## CaCuF5 (C2/c)
r²SCAN results
energy above the hull (EAH): 9 meV atom⁻¹
E_coh: 4.24 eV/atom
ρ: 3.42 g cm⁻³